| formula | symmetry | method | remark | energy of mixing from Cu4Ag3In3Sn2 and Cu4Pd3In3Sn2 in the R3m structure [meV/atom] |
|---|---|---|---|---|
| Cu₄Ag₂PdIn₃Sn₂ | Pm, #6 | DFT (PBEsol) | doubtful: a label or description may not fit the structure that was computed | -1.321 |